DFT results

1. Ni2Pt2GeSi3 (Pm): GGA-PBEsol (remark: doubtful: it includes the strain energy of another functional's geometry) excess enthalpy over a mechanical mixture of Pm Ni4GeSi3 and Pm Pt4GeSi3 14.48 meV/atom
2. Ga2AlN3 (gallium aluminum nitride) (Immm), Cd substituting for Ga (Cd_Ga), 1 in 10: GGA-PBEsol ΔE_sub 3.3 eV
3. NaBiO2 (I41/amd): MACE-MPA-0 (machine-learned potential) Γ-point frequency of the computational cell's topmost phonon branch 319.1 cm^-1
4. HfSiO4 (hafnium silicate) (P21): GGA-PBEsol average distance between Hf and its 4 nearest neighbours 1.932 Å